{"formula": "In2TeSe", "sg": "No. 160", "case": "neutral missing Te atom (v_Te), 28-atom cell", "xc": "r2SCAN+D3(BJ)", "mean outward shift of the defect site's first shell of neighbours [Å]": -0.415, "largest shift of a host atom [Å]": 0.491}
{"formula": "BiAlW", "sg": "No. 107", "case": "neutral missing Al atom (v_Al), 27-atom cell", "xc": "PBE", "mean outward shift of the defect site's first shell of neighbours [Å]": -0.012, "largest shift of a host atom [Å]": 0.392}
{"formula": "InZn2AgSe4", "sg": "No. 1", "case": "neutral missing In atom (v_In), 32-atom cell", "xc": "PBE", "mean outward shift of the defect site's first shell of neighbours [Å]": -0.283, "largest shift of a host atom [Å]": 0.677}
{"formula": "TaFePb2O6", "sg": "No. 225", "case": "neutral missing Pb atom (v_Pb), 40-atom cell", "xc": "r2SCAN", "remark": "not the ground state", "mean outward shift of the defect site's first shell of neighbours [Å]": 0.068, "largest shift of a host atom [Å]": 0.077}
{"formula": "WMo3S8", "sg": "Pmm2", "case": "neutral S-on-Mo antisite (site 3 of 3), 24-atom cell", "xc": "PBE+D3(BJ)", "mean outward shift of the defect site's first shell of neighbours [Å]": 0.017, "largest shift of a host atom [Å]": 0.056}
{"formula": "Cu7Ir", "sg": "No. 123", "case": "neutral missing Cu atom (v_Cu) (site 2 of 4), 32-atom cell", "xc": "PBEsol", "mean outward shift of the defect site's first shell of neighbours [Å]": -0.033, "largest shift of a host atom [Å]": 0.070}
{"formula": "InCuSSe", "sg": "No. 160", "case": "neutral missing S atom (v_S), 28-atom cell", "xc": "PBE", "mean outward shift of the defect site's first shell of neighbours [Å]": 0.221, "largest shift of a host atom [Å]": 1.142}
{"formula": "ZnSnPAs", "sg": "R3m", "case": "neutral Zn-on-Sn antisite, 28-atom cell", "xc": "PBE", "mean outward shift of the defect site's first shell of neighbours [Å]": -0.142, "largest shift of a host atom [Å]": 0.223}